Calculations on Fe2Ni3Pd4 (C2/m) with DFT (PBEsol) yield an average DOS within approximately ±0.2 eV of the Fermi level of 1.010 states/eV per atom, a DOS spin polarization near EF of -69.02 % and a maximum local spin moment of 3.063 μ_B.
With r2SCAN meta-GGA, we obtain for ordered Hf0.5Ti2.5Ge2 (P4/m) an average DOS within approximately ±0.2 eV of the Fermi level of 0.750 states/eV per atom.
Calculations on body-centered cubic elemental silver with DFT-LDA yield an average DOS within approximately ±0.2 eV of the Fermi level of 0.269 states/eV per atom and an average electron speed at the Fermi level of 14.12 10⁵ m/s.
Calculations on CGa2Hf6 (P4/mmm) (in the Ti6Ga2C lattice) with BEEF-vdW yield an average DOS within approximately ±0.2 eV of the Fermi level of 0.616 states/eV per atom.
Calculations on InNiPdSn (P4mm) with DFT (PBEsol) yield an average DOS within approximately ±0.2 eV of the Fermi level of 0.373 states/eV per atom and an average electron speed at the Fermi level of 6.677 10⁵ m/s.
With HSE06 hybrid DFT, we obtain for D03 Ni3Sn an average DOS within approximately ±0.2 eV of the Fermi level of 0.431 states/eV per atom and an average electron speed at the Fermi level of 7.719 10⁵ m/s.
With PBEsol+SOC, we obtain for Mn4AuAl5 (P4/mmm) an average DOS within approximately ±0.2 eV of the Fermi level of 0.507 states/eV per atom, a maximum local spin moment of 2.223 μ_B and a maximum magnitude of the site-projected orbital moment of 0.034 μ_B.
Calculations on NbRu (P4/nmm) with r2SCAN meta-GGA yield an average DOS within approximately ±0.2 eV of the Fermi level of 0.909 states/eV per atom, a Hill shear modulus of 83.06 GPa, a Young's modulus (Voigt–Reuss–Hill average) of 221.7 GPa, a c11 of 342.8 GPa, a c12 of 183.0 GPa and a c13 of 160.9 GPa.